Relaxed structures from a DFT study of an N vacancy near the interface of Al2SiO5 on GaN(0001)

They can include metastable forms and reference structures, such as a clean host or a free molecule. Learned potentials proposed many of the starting structures, and made any amorphous part.

A reaction's end (Al30Ga75H5N74O76Si15, charge +2), relaxed in r2SCAN:
275
Lattice="11.4785 0 0 -0.4415 11.47 0 0.5053 -0.5656 23.5528" pbc="T T T"
N 3.588 0.924 0.037
N 7.244 8.606 0.035
N 0.997 10.137 0.048
N 0.466 1.67 0.056
N 2.697 3.968 0.075
N 8.075 5.555 0.076
N 10.283 7.845 0.058
N 9.38 10.873 0.073
Ga 8.46 0.729 0.486
Ga 5.393 1.498 0.474
Ga 7.572 3.737 0.538
Ga 3.638 7.525 0.505
Ga 5.861 9.836 0.536
Ga 10.683 3.012 0.632
Ga 4.509 4.515 0.567
Ga 1.414 5.294 0.611
Ga 9.878 6.003 0.592
Ga 6.699 6.829 0.61
Ga 0.584 8.324 0.636
Ga 2.821 10.552 0.57
Ga 2.237 2.202 0.665
Ga 8.94 9.08 0.71
Ga -0.337 11.386 0.695
N 8.473 0.69 2.479
N 5.409 1.45 2.47
N 7.601 3.743 2.515
N 3.617 7.546 2.524
N 5.864 9.881 2.52
N 2.287 2.202 2.602
N 10.69 2.982 2.588
N 4.511 4.495 2.551
N 1.426 5.295 2.576
N 9.827 6.038 2.564
N 6.726 6.81 2.579
N 0.56 8.323 2.581
N 8.953 9.1 2.636
N 2.761 10.618 2.585
N -0.354 11.386 2.625
Ga 3.656 0.965 3.123
Ga 5.841 3.235 3.149
Ga 4.111 9.31 3.098
Ga 6.722 0.188 3.152
Ga 0.524 1.708 3.23
Ga 8.912 2.471 3.16
Ga 2.75 4.006 3.178
Ga 11.142 4.768 3.2
Ga 8.05 5.525 3.167
Ga 4.953 6.28 3.154
Ga 1.885 7.056 3.216
Ga 10.271 7.808 3.217
Ga 7.167 8.588 3.19
Ga 0.967 10.105 3.168
Ga 9.344 10.899 3.211
N 6.721 0.18 5.13
N 3.638 0.959 5.137
N 8.925 2.463 5.127
N 5.835 3.228 5.122
N 8.051 5.525 5.138
N 4.95 6.288 5.13
N 4.095 9.331 5.127
N 0.539 1.697 5.189
N 2.743 3.989 5.151
N 11.146 4.76 5.156
N 1.872 7.064 5.177
N 10.277 7.832 5.179
N 7.162 8.593 5.157
N 0.976 10.12 5.174
N 9.369 10.892 5.169
Ga 2.766 10.623 5.385
Ga 11.566 -0.075 5.816
Ga 8.488 0.695 5.783
Ga 5.409 1.458 5.763
Ga 2.297 2.222 5.796
Ga 10.683 2.983 5.777
Ga 7.602 3.738 5.755
Ga 4.511 4.506 5.757
Ga 1.429 5.268 5.785
Ga 9.819 6.034 5.766
Ga 6.713 6.796 5.756
Ga 3.643 7.549 5.776
Ga 0.56 8.331 5.815
Ga 8.931 9.1 5.781
Ga 5.85 9.869 5.768
N 8.49 0.688 7.74
N 5.36 1.434 7.722
N 10.694 2.977 7.733
N 7.594 3.726 7.716
N 4.495 4.499 7.72
N 1.434 5.277 7.74
N 9.835 6.04 7.714
N 6.701 6.796 7.717
N 3.637 7.56 7.736
N 8.938 9.099 7.744
N 5.817 9.872 7.736
N 11.573 -0.089 7.791
N 2.296 2.192 7.776
N 0.595 8.38 7.78
H 2.633 10.731 8.026
Ga 8.054 5.528 8.309
Ga 6.721 0.2 8.36
Ga 0.506 1.709 8.41
Ga 8.934 2.477 8.379
Ga 5.825 3.252 8.368
Ga 2.746 4.019 8.405
Ga 11.148 4.758 8.364
Ga 4.96 6.243 8.41
Ga 1.884 7.046 8.411
Ga 10.268 7.814 8.364
Ga 7.186 8.561 8.368
Ga 9.329 10.873 8.434
Ga 3.649 1.034 8.471
Ga 4.25 9.152 8.526
Ga 0.851 10.114 8.557
N 8.069 5.548 10.232
N 6.711 0.225 10.272
N 8.945 2.491 10.336
N 5.807 3.259 10.309
N 11.165 4.754 10.31
N 1.894 7.049 10.333
N 10.305 7.812 10.293
N 7.139 8.569 10.303
N 3.631 0.905 10.391
N 0.496 1.692 10.363
N 2.739 4.003 10.368
N 4.933 6.256 10.364
N 4.075 9.295 10.399
N 9.308 10.857 10.406
N 0.973 10.167 10.501
Ga 2.268 2.215 10.912
Ga 7.595 3.795 10.862
Ga 9.826 6.035 10.863
Ga 6.718 6.773 10.905
Ga 5.87 9.893 10.936
Ga 8.442 0.72 10.98
Ga 5.414 1.464 10.962
Ga 10.69 3.012 10.998
Ga 1.423 5.293 10.989
Ga 0.569 8.299 10.972
Ga 8.912 9.016 11.016
Ga 11.468 -0.048 11.084
Ga 4.499 4.501 11.073
Ga 2.808 10.585 11.147
Ga 3.625 7.495 11.15
H 9.027 8.649 12.489
O 6.001 10.384 12.627
O 7.565 3.833 12.703
O 9.788 5.68 12.7
O 6.833 6.407 12.684
O 8.352 1.085 12.839
O 5.455 1.816 12.802
O 2.23 2.084 12.756
O 0.948 8.192 12.756
O 11.087 0.374 12.916
O 11.1 3.159 12.887
O 4.155 4.156 12.929
O 1.174 5.452 12.878
O 3.559 7.064 12.914
O 3.303 10.384 12.886
Al 7.115 2.263 13.423
Al 0.611 1.783 13.54
Al 11.121 4.833 13.518
Al 8.19 5.431 13.522
Al 3.864 2.23 13.624
Al 2.158 6.628 13.836
Al 9.499 0.176 13.907
O 8.137 10.083 14.014
Si 6.45 10.083 14.115
Si 0.544 8.817 14.195
Al 6.345 7.04 14.299
O 1.325 10.204 14.441
Si 2.871 10.77 14.387
Si 4.283 4.748 14.473
O 10.483 8.876 14.473
O 3.466 0.866 14.622
O 8.12 7.027 14.626
O 5.927 8.65 14.612
O 8.804 4.463 14.861
O 5.57 5.583 14.852
Al 8.831 8.625 14.871
O 7.109 2.417 15.087
O 4.085 3.235 15.15
O 2.957 5.503 15.122
O 1.156 7.54 15.086
O 6.482 -0.272 15.172
O 0.798 1.749 15.206
O 11.209 5.251 15.286
O 9.736 0.766 15.473
O 3.554 10.265 15.846
Si 9.774 4.757 16.049
O 8.614 9.238 16.432
Al 0.094 6.762 16.451
Al 1.069 0.847 16.593
Si 6.681 2.45 16.586
Al 5.617 -0.364 16.663
Al 3.638 2.417 16.79
O 5.314 1.534 16.852
O 10.114 3.383 16.892
O 0.757 10.597 16.879
Al 9.501 1.367 17.027
O 1.778 3.522 17.016
Al 2.781 5.058 17.002
O 9.689 6.124 16.958
O 6.627 3.908 17.224
O 2.7 0.988 17.304
O 1.46 6.196 17.435
O 11.15 8.168 17.396
Al 2.655 10.645 17.395
O 7.782 1.613 17.528
O 3.889 6.628 17.701
O 6.702 6.804 17.73
Al 0.241 3.255 17.75
O 4.027 3.909 17.76
Si 8.139 9.71 17.846
O 6.526 10.137 17.763
O 11.311 1.401 17.902
Si 0.385 9.439 17.973
O 9.366 -0.272 18.238
Al 8.424 6.748 18.231
O 2.02 9.072 18.195
O 4.208 10.818 18.219
Si 5.317 6.917 18.529
Al 2.411 7.347 18.453
Al 5.584 4.103 18.599
O 8.433 8.455 18.841
O 11.319 4.111 19.218
Al 5.438 10.08 19.224
O 11.242 10.198 19.221
Al 10.748 0.151 19.264
O 8.814 5.318 19.272
O 4.958 8.316 19.301
Al 7.539 1.725 19.381
O 9.159 2.548 19.46
O 6.205 2.823 19.639
O 5.391 5.601 19.557
Si 9.741 4.099 19.679
O 7.091 0.076 19.955
O 2.072 6.983 20.057
O 10.678 0.903 20.913
O 5.353 10.033 21.093
O 1.75 -0.367 21.308
O 7.656 1.955 21.349
O 1.417 2.566 21.294
O 10.094 3.825 21.31
O 2.332 4.725 21.289
O 9.393 7.297 21.291
O 6.358 7.498 21.348
O 8.05 9.865 21.346
O 4.612 2.599 21.416
O 2.938 9.053 21.376
Al 9.428 2.143 21.534
Si 6.241 2.93 21.501
Al 0.456 4.23 21.524
O 6.701 4.472 21.502
Al 5.676 5.872 21.492
O 0.294 6.028 21.468
Si 2.418 6.351 21.488
O 4.054 6.678 21.512
Al 4.616 8.434 21.501
O 0.235 8.653 21.458
Si 6.761 10.81 21.472
Al 0.829 0.994 21.749
Al 7.938 8.142 21.674
Al 3.051 3.204 21.773
Si 10.877 7.316 21.848
Si 1.524 9.595 21.813
H 4.042 0.356 22.568
H 8.543 4.999 22.608
H 9.884 10.229 22.606
N 7.183 -0.342 23.255
N 9.464 1.935 23.434
N 6.316 2.693 23.419
N 2.315 6.518 23.368
N 11.693 4.17 23.497
N 5.481 5.712 23.529
N 4.635 8.737 23.503

A reaction's end (Al30Ga75H5N74O76Si15, charge +2), relaxed in r2SCAN:
275
Lattice="11.4785 0 0 -0.4415 11.47 0 0.5053 -0.5656 23.5528" pbc="T T T"
N 3.595 0.924 0.028
N 7.25 8.606 0.032
N 1 10.134 0.042
N 0.472 1.665 0.058
N 2.702 3.962 0.077
N 8.083 5.552 0.074
N 10.289 7.844 0.06
N 9.389 10.871 0.076
Ga 8.467 0.726 0.487
Ga 5.396 1.494 0.478
Ga 7.577 3.734 0.538
Ga 3.643 7.527 0.505
Ga 5.866 9.836 0.534
Ga 10.69 3.006 0.634
Ga 4.513 4.509 0.562
Ga 1.42 5.289 0.611
Ga 9.886 6.001 0.593
Ga 6.709 6.829 0.602
Ga 0.59 8.328 0.64
Ga 2.825 10.552 0.56
Ga 2.246 2.194 0.669
Ga 8.946 9.079 0.709
Ga -0.326 11.381 0.703
N 8.483 0.687 2.481
N 5.411 1.444 2.473
N 7.606 3.74 2.516
N 4.515 4.486 2.547
N 3.626 7.551 2.535
N 5.868 9.882 2.517
N 2.296 2.192 2.606
N 10.698 2.977 2.591
N 1.432 5.287 2.576
N 9.836 6.036 2.566
N 6.74 6.81 2.574
N 0.567 8.327 2.587
N 8.958 9.098 2.637
N 2.765 10.619 2.557
N -0.339 11.377 2.633
Ga 3.659 0.942 3.142
Ga 5.846 3.226 3.147
Ga 4.969 6.271 3.121
Ga 4.107 9.335 3.098
Ga 6.73 0.188 3.153
Ga 0.533 1.701 3.235
Ga 8.919 2.468 3.161
Ga 2.755 3.994 3.176
Ga 11.148 4.763 3.201
Ga 8.059 5.522 3.166
Ga 1.884 7.05 3.201
Ga 10.277 7.81 3.216
Ga 7.17 8.591 3.186
Ga 0.999 10.108 3.191
Ga 9.357 10.896 3.213
N 6.732 0.183 5.128
N 3.646 0.945 5.142
N 8.93 2.465 5.127
N 5.84 3.224 5.121
N 8.058 5.524 5.14
N 4.979 6.263 5.108
N 4.101 9.345 5.115
N 0.546 1.689 5.194
N 2.748 3.98 5.152
N 11.152 4.757 5.159
N 1.883 7.055 5.172
N 10.279 7.828 5.18
N 7.165 8.595 5.155
N 0.998 10.112 5.189
N 9.379 10.888 5.171
Ga 3.687 7.533 5.635
Ga 2.778 10.627 5.577
Ga 4.514 4.493 5.747
Ga 6.729 6.8 5.744
Ga 11.578 -0.086 5.825
Ga 8.498 0.694 5.782
Ga 5.413 1.455 5.77
Ga 2.307 2.207 5.805
Ga 10.69 2.975 5.777
Ga 7.605 3.735 5.756
Ga 1.436 5.258 5.782
Ga 9.826 6.031 5.767
Ga 0.557 8.325 5.811
Ga 8.933 9.101 5.785
Ga 5.856 9.877 5.774
H 2.741 8.299 7.33
N 8.511 0.692 7.738
N 5.358 1.448 7.724
N 10.694 2.966 7.733
N 7.585 3.734 7.717
N 4.477 4.527 7.714
N 1.427 5.239 7.742
N 9.828 6.044 7.718
N 6.669 6.818 7.709
N 3.525 7.728 7.684
N 8.921 9.098 7.746
N 5.818 9.899 7.737
N 11.592 -0.111 7.798
N 2.313 2.159 7.782
N 0.602 8.361 7.79
Ga 6.737 0.224 8.349
Ga 8.045 5.535 8.306
Ga 3.63 0.864 8.426
Ga 0.515 1.694 8.405
Ga 8.932 2.479 8.379
Ga 5.809 3.244 8.366
Ga 2.746 3.974 8.411
Ga 11.127 4.739 8.368
Ga 4.994 6.219 8.429
Ga 10.256 7.829 8.368
Ga 7.148 8.592 8.372
Ga 9.347 10.867 8.436
Ga 1.781 6.959 8.489
Ga 4.104 9.472 8.502
Ga 0.968 10.137 8.539
N 8.057 5.559 10.227
N 6.71 0.238 10.264
N 8.939 2.498 10.336
N 5.797 3.277 10.305
N 11.158 4.755 10.313
N 4.913 6.279 10.344
N 10.3 7.816 10.297
N 7.132 8.581 10.305
N 3.631 0.896 10.39
N 0.492 1.692 10.361
N 2.731 4 10.371
N 1.877 7.037 10.369
N 4.067 9.316 10.407
N 9.306 10.86 10.408
N 0.979 10.168 10.514
Ga 5.402 1.473 10.946
Ga 2.275 2.198 10.9
Ga 7.587 3.802 10.859
Ga 9.819 6.04 10.863
Ga 6.713 6.791 10.902
Ga 5.859 9.905 10.93
Ga 8.437 0.724 10.98
Ga 10.686 3.008 10.999
Ga 1.414 5.272 11.019
Ga 0.556 8.316 10.986
Ga 8.905 9.024 11.018
Ga 11.471 -0.051 11.078
Ga 4.485 4.508 11.073
Ga 3.62 7.53 11.14
Ga 2.807 10.595 11.181
H 9.016 8.646 12.49
O 6.013 10.408 12.618
O 2.228 2.083 12.75
O 7.557 3.837 12.701
O 9.777 5.682 12.698
O 6.811 6.403 12.673
O 8.351 1.094 12.838
O 5.448 1.824 12.793
O 0.948 8.189 12.769
O 11.084 0.375 12.913
O 11.095 3.16 12.889
O 4.149 4.167 12.924
O 1.163 5.449 12.895
O 3.553 7.06 12.896
O 3.312 10.363 12.916
Al 7.108 2.266 13.419
Al 0.61 1.783 13.536
Al 11.104 4.831 13.527
Al 8.178 5.433 13.519
Al 3.86 2.228 13.62
Al 2.152 6.638 13.832
Al 9.497 0.181 13.904
O 8.132 10.088 14.017
Si 6.444 10.092 14.108
Si 0.54 8.822 14.205
Al 6.331 7.045 14.289
O 1.316 10.211 14.45
Si 2.867 10.769 14.404
Si 4.278 4.753 14.469
O 10.478 8.871 14.479
O 3.463 0.868 14.626
O 8.107 7.03 14.613
O 5.913 8.656 14.59
O 5.567 5.585 14.849
O 8.809 4.466 14.853
Al 8.823 8.625 14.869
O 7.104 2.419 15.084
O 4.079 3.239 15.143
O 2.956 5.512 15.119
O 1.157 7.546 15.095
O 6.473 -0.273 15.175
O 0.796 1.749 15.204
O 11.204 5.258 15.293
O 9.733 0.766 15.473
O 3.547 10.268 15.863
Si 9.767 4.761 16.051
O 8.602 9.226 16.434
Al 0.094 6.765 16.455
Al 1.064 0.843 16.59
Si 6.676 2.451 16.584
Al 5.611 -0.361 16.669
Al 3.629 2.422 16.787
O 5.307 1.538 16.851
O 10.11 3.384 16.888
O 0.754 10.596 16.888
Al 9.497 1.37 17.025
O 1.779 3.524 17.008
Al 2.781 5.063 17
O 9.677 6.127 16.959
O 6.626 3.909 17.223
O 2.693 0.992 17.306
O 1.459 6.197 17.439
O 11.146 8.167 17.404
Al 2.651 10.65 17.411
O 7.777 1.613 17.526
Al 0.24 3.256 17.742
O 3.888 6.631 17.703
O 6.699 6.805 17.735
O 4.026 3.912 17.756
Si 8.134 9.709 17.848
O 6.521 10.138 17.765
O 11.308 1.402 17.898
Si 0.381 9.438 17.982
O 9.363 -0.273 18.235
Al 8.42 6.749 18.236
O 2.016 9.073 18.207
O 4.205 10.825 18.23
Si 5.314 6.918 18.534
Al 2.409 7.348 18.458
Al 5.582 4.102 18.598
O 8.429 8.457 18.847
O 11.32 4.111 19.209
Al 5.437 10.082 19.229
O 11.235 10.198 19.227
Al 10.743 0.153 19.263
O 8.814 5.316 19.275
O 4.955 8.317 19.308
Al 7.54 1.726 19.381
O 9.162 2.546 19.455
O 6.207 2.825 19.639
O 5.388 5.6 19.558
Si 9.745 4.097 19.676
O 7.095 0.078 19.957
O 2.076 6.977 20.061
O 10.679 0.902 20.913
O 5.359 10.033 21.096
O 1.752 -0.369 21.304
O 7.661 1.958 21.348
O 1.419 2.563 21.297
O 10.101 3.822 21.307
O 2.336 4.721 21.296
O 9.399 7.293 21.293
O 6.364 7.494 21.346
O 8.056 9.865 21.346
O 4.616 2.596 21.418
O 2.942 9.052 21.372
Al 9.433 2.142 21.535
Si 6.244 2.928 21.502
Al 0.46 4.226 21.53
O 6.703 4.472 21.505
Al 5.678 5.871 21.492
O 0.299 6.024 21.472
Si 2.422 6.347 21.492
O 4.058 6.675 21.518
Al 4.62 8.432 21.499
O 0.239 8.648 21.454
Si 6.768 10.81 21.474
Al 7.944 8.142 21.67
Al 0.832 0.99 21.75
Al 3.055 3.198 21.776
Si 10.883 7.313 21.85
Si 1.526 9.593 21.809
H 4.052 0.364 22.559
H 8.554 4.994 22.606
H 9.896 10.229 22.609
N 7.19 -0.343 23.256
N 9.47 1.932 23.435
N 6.322 2.689 23.42
N 2.32 6.516 23.374
N 11.698 4.166 23.5
N 5.486 5.711 23.536
N 4.641 8.735 23.498

A reaction's end (Al30Ga75H5N74O76Si15, charge +2), relaxed in HSE06:
275
Lattice="11.4785 0 0 -0.4415 11.47 0 0.5053 -0.5656 23.5528" pbc="T T T"
N 3.585 0.926 0.049
N 0.463 1.671 0.063
N 2.695 3.968 0.089
N 8.072 5.553 0.086
N 10.28 7.846 0.071
N 7.24 8.602 0.051
N 0.993 10.138 0.063
N 9.375 10.873 0.081
Ga 8.457 0.73 0.487
Ga 5.39 1.498 0.477
Ga 7.571 3.734 0.539
Ga 3.634 7.527 0.509
Ga 5.859 9.837 0.542
Ga 10.679 3.011 0.635
Ga 4.508 4.513 0.573
Ga 1.414 5.298 0.619
Ga 9.872 6.005 0.605
Ga 6.694 6.825 0.619
Ga 0.581 8.325 0.645
Ga 2.817 10.554 0.581
Ga 2.233 2.203 0.673
Ga 8.937 9.081 0.718
Ga -0.342 11.388 0.701
N 8.468 0.692 2.481
N 5.407 1.45 2.473
N 7.598 3.742 2.518
N 3.614 7.548 2.529
N 5.861 9.882 2.524
N 2.283 2.203 2.608
N 10.686 2.983 2.591
N 4.509 4.494 2.557
N 1.423 5.297 2.582
N 9.823 6.039 2.573
N 6.722 6.81 2.587
N 0.556 8.324 2.588
N 8.949 9.101 2.643
N 2.758 10.62 2.597
N -0.358 11.388 2.629
Ga 3.654 0.968 3.127
Ga 4.11 9.31 3.101
Ga 6.719 0.189 3.155
Ga 0.52 1.709 3.232
Ga 8.909 2.471 3.162
Ga 5.839 3.235 3.15
Ga 2.747 4.007 3.181
Ga 11.14 4.768 3.202
Ga 8.046 5.524 3.171
Ga 4.949 6.281 3.156
Ga 1.883 7.058 3.219
Ga 10.268 7.81 3.222
Ga 7.163 8.588 3.192
Ga 0.962 10.107 3.171
Ga 9.34 10.902 3.213
N 6.718 0.181 5.132
N 3.636 0.96 5.139
N 8.922 2.464 5.128
N 5.832 3.228 5.123
N 8.047 5.526 5.14
N 4.946 6.289 5.132
N 4.092 9.333 5.128
N 0.536 1.698 5.19
N 2.741 3.99 5.152
N 11.143 4.761 5.157
N 1.87 7.066 5.179
N 10.274 7.833 5.181
N 7.158 8.594 5.159
N 0.973 10.122 5.174
N 9.366 10.894 5.17
Ga 2.763 10.625 5.375
Ga 11.563 -0.073 5.813
Ga 8.484 0.696 5.782
Ga 5.406 1.459 5.763
Ga 2.295 2.223 5.793
Ga 10.68 2.984 5.776
Ga 7.599 3.739 5.754
Ga 4.509 4.506 5.757
Ga 1.426 5.27 5.783
Ga 9.816 6.035 5.763
Ga 6.71 6.797 5.755
Ga 3.641 7.551 5.775
Ga 0.557 8.333 5.812
Ga 8.928 9.102 5.779
Ga 5.846 9.87 5.768
N 8.485 0.69 7.738
N 5.359 1.436 7.721
N 10.691 2.978 7.731
N 7.592 3.727 7.714
N 4.493 4.499 7.719
N 1.431 5.28 7.736
N 9.831 6.041 7.71
N 6.698 6.798 7.715
N 3.636 7.562 7.735
N 8.935 9.102 7.741
N 5.814 9.874 7.736
N 11.57 -0.086 7.787
N 2.294 2.194 7.773
N 0.591 8.382 7.776
H 2.64 10.727 8.011
Ga 8.051 5.529 8.303
Ga 6.717 0.201 8.359
Ga 0.505 1.712 8.404
Ga 8.931 2.479 8.376
Ga 5.825 3.253 8.366
Ga 2.743 4.021 8.4
Ga 11.146 4.76 8.357
Ga 4.958 6.243 8.405
Ga 1.88 7.049 8.403
Ga 10.264 7.815 8.355
Ga 7.183 8.564 8.362
Ga 9.325 10.877 8.427
Ga 3.649 1.045 8.469
Ga 4.25 9.15 8.526
Ga 0.838 10.114 8.553
N 8.066 5.547 10.224
N 6.708 0.227 10.272
N 8.945 2.494 10.332
N 5.806 3.261 10.306
N 11.163 4.756 10.301
N 1.888 7.052 10.323
N 10.303 7.813 10.283
N 7.133 8.571 10.296
N 3.63 0.91 10.384
N 0.496 1.695 10.356
N 2.734 4.005 10.362
N 4.931 6.256 10.359
N 4.072 9.296 10.395
N 9.306 10.863 10.398
N 0.969 10.172 10.489
Ga 2.267 2.217 10.909
Ga 7.594 3.796 10.86
Ga 9.823 6.036 10.851
Ga 6.717 6.773 10.897
Ga 5.867 9.895 10.934
Ga 8.439 0.725 10.974
Ga 5.413 1.468 10.961
Ga 10.691 3.015 10.99
Ga 1.418 5.296 10.981
Ga 0.565 8.303 10.962
Ga 8.909 9.019 11
Ga 11.465 -0.043 11.075
Ga 4.494 4.5 11.065
Ga 3.618 7.493 11.14
Ga 2.803 10.589 11.134
H 9.028 8.656 12.479
O 5.995 10.374 12.628
O 7.567 3.832 12.701
O 9.789 5.676 12.685
O 6.846 6.407 12.674
O 0.939 8.201 12.743
O 8.346 1.088 12.832
O 5.456 1.824 12.801
O 2.229 2.086 12.75
O 11.082 0.384 12.904
O 11.106 3.162 12.878
O 4.151 4.154 12.924
O 1.167 5.454 12.868
O 3.545 7.058 12.9
O 3.286 10.409 12.876
Al 7.116 2.268 13.428
Al 0.61 1.786 13.535
Al 11.116 4.834 13.511
Al 8.199 5.432 13.512
Al 3.863 2.231 13.619
Al 2.159 6.613 13.83
Al 9.495 0.182 13.898
O 8.143 10.084 13.998
Si 6.459 10.077 14.109
Si 0.547 8.809 14.186
Al 6.358 7.035 14.287
O 1.334 10.187 14.447
Si 2.868 10.775 14.382
Si 4.286 4.746 14.464
O 10.489 8.87 14.468
O 3.457 0.872 14.62
O 8.129 7.025 14.614
O 5.944 8.642 14.601
O 8.825 4.469 14.847
O 5.571 5.585 14.831
Al 8.835 8.625 14.858
O 7.121 2.414 15.094
O 4.096 3.235 15.143
O 2.963 5.496 15.116
O 1.157 7.527 15.068
O 6.496 -0.288 15.176
O 0.793 1.737 15.199
O 11.215 5.255 15.278
O 9.727 0.769 15.462
O 3.563 10.275 15.835
Si 9.787 4.761 16.04
Al 0.106 6.763 16.444
O 8.604 9.241 16.414
Al 1.091 0.858 16.593
Si 6.694 2.443 16.592
Al 5.627 -0.372 16.66
O 5.33 1.524 16.849
Al 3.662 2.41 16.779
O 10.119 3.388 16.881
O 0.785 10.609 16.885
Al 9.505 1.345 17.022
O 1.775 3.518 17.008
Al 2.781 5.046 16.998
O 9.7 6.123 16.953
O 6.62 3.894 17.235
O 2.72 0.994 17.302
O 1.471 6.196 17.428
O 11.171 8.178 17.375
Al 2.668 10.645 17.385
O 7.797 1.617 17.542
Al 11.715 3.254 17.735
O 3.895 6.616 17.711
O 4.025 3.898 17.756
O 6.708 6.785 17.756
Si 8.149 9.702 17.835
O 6.539 10.135 17.774
O 11.313 1.398 17.891
Si 0.406 9.442 17.964
O 9.381 -0.281 18.227
Al 8.433 6.738 18.231
O 2.034 9.066 18.185
O 4.221 10.805 18.209
Si 5.319 6.904 18.543
Al 2.419 7.34 18.455
Al 5.577 4.093 18.606
O 8.454 8.447 18.819
O 11.323 4.102 19.202
Al 5.444 10.065 19.223
O 11.259 10.201 19.208
Al 10.759 0.148 19.256
O 8.836 5.317 19.272
O 4.964 8.307 19.302
Al 7.541 1.729 19.398
O 9.162 2.55 19.482
O 5.38 5.59 19.568
O 6.201 2.821 19.651
Si 9.759 4.098 19.678
O 7.101 0.077 19.972
O 2.075 6.98 20.059
O 10.686 0.903 20.905
O 5.352 10.027 21.088
O 1.746 -0.369 21.327
O 1.42 2.571 21.316
O 10.115 3.828 21.308
O 2.325 4.729 21.31
O 9.395 7.3 21.312
O 7.656 1.968 21.357
O 4.61 2.614 21.427
O 6.35 7.493 21.365
O 2.931 9.048 21.396
O 8.039 9.847 21.358
Al 9.432 2.149 21.525
Si 6.239 2.935 21.509
O 6.692 4.477 21.514
Al 5.663 5.871 21.507
O 0.31 6.039 21.488
Si 2.404 6.357 21.498
O 4.044 6.679 21.526
Al 4.611 8.433 21.517
O 0.233 8.655 21.477
Si 6.758 10.799 21.477
Al 0.462 4.234 21.558
Al 7.931 8.13 21.697
Al 0.829 0.997 21.755
Al 3.051 3.211 21.79
Si 1.52 9.595 21.83
Si 10.878 7.319 21.865
H 4.035 0.355 22.582
H 8.539 4.999 22.619
H 9.879 10.227 22.617
N 7.18 -0.344 23.256
N 9.463 1.934 23.431
N 6.315 2.692 23.426
N 2.312 6.521 23.379
N 11.69 4.174 23.516
N 5.476 5.712 23.542
N 4.631 8.741 23.516
